Simulation summary

According to r2SCAN, LuNiC2 (Amm2) (r²SCAN geometry, a < b < c setting) (remark: the lattice has imaginary phonons at 295 K in one or more functionals) has a vF (Fermi-surface average) of 4.95 ×10⁵ m/s.

At the transition-state theory on r²SCAN+rVV10 (no better than guessing on published processes) level, the initial uptake of GaCl3 with no inhibitor on bare Mo(110) as against amorphous SiO2 with 4.1 × 10¹⁴ OH/cm² (P_prec = 10 Pa) (remark: this method missed its lab check on sticking probabilities; first steps on ideal surfaces, not a film's selectivity; one patch of a glass that a learned potential made; the slab has a lower form; this approach missed its lab check on selectivity; uptake on Mo(110) may be too high) shows an orders of magnitude by which uptake on Mo(110) is faster than on SiO2 at 150 °C of 0.0, an orders of magnitude by which uptake on Mo(110) is faster than on SiO2 at 250 °C of 0.1 and an orders of magnitude by which uptake on Mo(110) is faster than on SiO2 at 350 °C of 0.4.

According to HSE06, the Y adatom defect in free-standing monolayer MoTe2 (2H phase) (remark: such values missed their lab check) has a (+1/+2) thermodynamic transition level above the valence band edge of 0.24 eV, a (+1/+2) thermodynamic transition level below the conduction band edge of 1.33 eV, a (+2/+1) charge transition level relative to the vacuum level of -4.97 eV, a (0/+1) thermodynamic transition level above the valence band edge of 0.83 eV, a (0/+1) thermodynamic transition level below the conduction band edge of 0.74 eV and a (+1/0) charge transition level relative to the vacuum level of -4.38 eV.

According to rev-vdW-DF2, the band of the antisymmetric N-H stretch of hydrogen-bonded NH2 bonded to Si (one mode per cell) at the reacting site before the step N-MoF5* + N2H4 → N-MoF4(NHNH2)* + HF (earlier: MoF6 binds at N-H and loses F as HF; one surface proton had also moved) on β-Si3N4(0001) surface terminated with 6.0 NH2 and 6.0 NH per nm² (simulation cell of 1.5 nm²) (remark: not checked against measurements) has an IIR per cell (E ⊥ surface) of 10 km/mol.

At the HSE06-D3(BJ) on r²SCAN+rVV10 geometries level, a parallel bilayer of InSe in AbbA AbbA stacking (ε_biaxial = -2%, registry given bottom first, anions in caps) (remark: not checked against measurements; sensitive to the layer spacing, which this method didn't relax) shows a total energy relative to the AbbA BccB-stacked bilayer of 126.65 meV per unit cell.

At the transition-state theory on HSE06-D3(BJ)//r²SCAN+rVV10 level, bis(tert-butylimido)bis(dimethylamido)molybdenum adsorbed on a full inhibitor layer of ethanol (bound by EtOH + OH* → C2H5O* + H2O; 5.4 per nm²) on amorphous Al2O3 surface with an OH density of 7.2 nm⁻² (supercell area of 1.11 nm²) (remark: not checked against measurements; crowded by its periodic images; one patch of a glass that a learned potential made; the slab has a lower form; with estimated vibrations) shows an Arrhenius parameter Ea of molecular desorption at 250 °C of 0.76 eV, a log10(k_des/s⁻¹) for molecular desorption at 150 °C of 10.6 and a log10(k_des/s⁻¹) for molecular desorption at 250 °C of 12.4.

At the PBE0-D3(BJ)//ωB97X-D3(BJ) level, the gas-phase dissociative electron attachment e⁻ + Hf(CF3)(OMe)3 → Hf(OMe)3⁻ + CF3 (remark: not checked against measurements) shows a 0 K thermochemical threshold energy of 3.05 eV.

At the PBEsol + defect scattering theory level, a Zr_Al center in Al3Zr (zirconium trialuminide) (I4/mmm) (Al on 4c sites, Al3Zr prototype (D0_23)) (remark: not checked against measurements) shows a Δρ0,avg/c in the dilute limit of 52.2 μΩ cm per at.%.

At the HSE06 ΔSCF on r²SCAN geometries level, an O atom (neighbours Ga at 1.81 Å (which has 4 O), In at 2.12 Å (6 O), In at 2.15 Å (6 O); 1.58 Å from the defect) at an O vacancy (charge +2; the missing O was bonded to 3 In and 1 Ga; nearest metals In at 2.0 Å, Ga at 2.2 Å, In at 2.4 Å, In at 2.8 Å and Zn at 3.5 Å) in underdense amorphous InGaZnO4 of density 4.75 g/cm³ (remark: not checked against measurements; a learned potential made the glass; without the cell's charged background, about 0.2 eV higher per unit of positive charge) shows an O 1s chemical shift in binding energy, referenced to the average of all O sites in the defect-free film of -0.28 eV.

At the PBEsol ΔSCF on r²SCAN+rVV10 geometries level, an Al atom (bonded to 3 Cl, and to 2 Ru and Al of the surface) of intact adsorbed AlCl3 on clean RuAl(110) (adsorption density 1.00 nm⁻²) (remark: not checked against measurements; at best metastable, as a reacted form is lower) shows an EB(Al 2p3/2) + Φ(adsorbate-free surface) − EB(Al 2p3/2 of Al bonded to 3 Cl in gas-phase AlCl3) of -3.81 eV.

At the transition-state theory on rev-vdW-DF2//r²SCAN+rVV10 level, the reaction [C4H9O3P]H* + HfCl4 → [C4H9O3P]HfCl3* + HCl at a full inhibitor layer of butylphosphonic acid (bound by BuPO3H2 → PC4H10O3* + H*; 3.8 per nm²) on bare TiSi2(001) in the C54 phase (supercell area 1.57 nm², p_gas = 10 Pa) (remark: not checked against measurements; a chelated product may be lower; the slab has a lower form; with estimated vibrations) shows a log10 of the site-normalized net reaction rate in s⁻¹ at 150 °C, with competing channels neglected of 3.9, a log10 of the site-normalized net reaction rate in s⁻¹ at 250 °C, with competing channels neglected of 3.3 and a log10 of the site-normalized net reaction rate in s⁻¹ at 350 °C, with competing channels neglected of 2.7.

At the r²SCAN+rVV10 level, the reaction As (second layer) + Si (top layer) → As (top layer) + Si (second layer) (direct exchange between the top two layers; the two bonded atoms swap places directly, with no adatom or vacancy to help) on 2×1-reconstructed clean Si(001) (surface supercell of 2.36 nm²) (remark: not checked against measurements; a bare dimer is flat rather than buckled in some state) shows a reaction energy ΔE of -1.00 eV.

According to PBE0-D3(BJ), gaseous [AgCl]2 has a d_min(Ag-Cl), central atom to ligand of 2.486 Å, a r_max(Ag–Cl), central atom to ligand of 2.491 Å, a q(Ag) of the central atom, IAO of 0.64 e, a QTAIM charge on the central Ag of 0.57 e and a distance between the two central atoms of 2.805 Å.

At the r²SCAN+rVV10 level, a Cr_i center in AlSb (aluminium antimonide) (F-43m) (remark: the guest may have taken a host atom's site) shows a nearest-neighbour Cr–Al distance, charge state -1 of 2.53 Å.

According to transition-state theory on ωB97M-V//r²SCAN+rVV10 with a CCSD(T) cluster correction, the etch step (*O)2SiF(OH) + HCl(g) → (*O)2SiClF + H2O(g) (HCl replacing OH) on amorphous SiO2 surface with an OH density of 4.1 nm⁻² (initial bond lengths at one Si site: Si–F 1.59 Å, Si–O 1.59, 1.61, 1.63 Å, cell area 1.45 nm²) (remark: r2SCAN+rVV10 missed its lab check on barriers; one patch of a glass that a learned potential made; one site of one small amorphous model; the reference surface relaxed to a lower form; the surface is metastable, as it has a lower form) has a lg(r/s⁻¹) per free surface site at 25 °C, starting from the gas at a pressure of 1 Torr of -10.1, a lg(r/s⁻¹) per free surface site at 250 °C, starting from the gas at a pressure of 1 Torr of -4.9, a lg(r/s⁻¹) per free surface site at 600 °C, starting from the gas at a pressure of 1 Torr of -2.1, a log10 k (k in s⁻¹) at 25 °C, starting from the adsorbed state of -5.0, a log10 k (k in s⁻¹) at 250 °C, starting from the adsorbed state of 2.0 and a log10 k (k in s⁻¹) at 600 °C, starting from the adsorbed state of 5.7.

According to RPBE//r²SCAN+rVV10, the reaction H* + H* → H2(g) (recombinative desorption) at neighbouring atoms of two dimers in one row (Si-H and Si-H) on otherwise clean Si(001)-2×1 in which one Ga atom sits in the nearest like top site that has no bond to the site (surface supercell of 2.36 nm²) (remark: not checked against measurements; a bare dimer is flat rather than buckled in some state) has a reaction energy to the separated products of 1.38 eV and a reaction energy to the adsorbed products, before desorption of 1.94 eV.